DFT results

Crystal & Space group & System & Method & Remark & Result \\
\hline
HfPt2 & - & (101) surface slab, about 13 Å thick ({301} on the underlying tetragonal axes), with Ni for the outermost Pt & HSE06 & - & average DOS within approximately ±0.2 eV of the Fermi level 0.344 states/eV per atom \\
Ba2MgZn3Si4 & P-4m2, No. 115 & substitutional Sr on the Ba site, 1 in 8 & PBEsol & - & average DOS within approximately ±0.4 eV of the Fermi level 0.239 states/eV per atom \\
TaWMo2N4 & C2 & neutral W-on-Mo antisite (site 2 of 2), 24-atom cell & HSEsol+SOC & - & average DOS within approximately ±0.4 eV of the Fermi level 0.414 states/eV per atom \\
Na2Li2ZrS2O2 & C2/m, No. 12 & - & AM05 & doubtful: it includes the strain energy of another functional's geometry & formation enthalpy -1.80 eV/atom \\
SrZn2Sn2 & P21/m & - & HSE06 & doubtful: it includes the strain energy of another functional's geometry & formation enthalpy -0.38 eV/atom \\
TlSbTeO6 & P312 & neutral Xe interstitial, 27-atom cell, from the pure elements & SevenNet-0 (machine-learned potential) & - & energy of formation 3.12 eV \\
CaRuP & - & (100) film, about 12 Å thick (on the ordered crystal's own axes) & r²SCAN & - & average DOS within approximately ±0.2 eV of the Fermi level 0.668 states/eV per atom \\
AgSbSe & Pnma, No. 62 & - & PET-OMAD-S+D3(BJ) (machine-learned potential) & without LO-TO splitting & highest optical phonon frequency at Γ 230 cm⁻¹ \\
AgInGeO4 & I-4, No. 82 & neutral Ge monovacancy, 28-atom cell, from the pure elements & PBEsol & - & energy of formation 8.49 eV \\
Mg2ZnCoF8 & P-1, No. 2 & - & LDA & doubtful: it includes the strain energy of another functional's geometry & formation enthalpy -2.92 eV/atom \\
IrSbP(001) slab & P2_1/c, No. 14 & 11.5 Å film & PBEsol & - & WF 4.75 eV \\
Bi4Te4SeS & P2/m & - & HSEsol & - & calculated E_gap 0.68 eV \\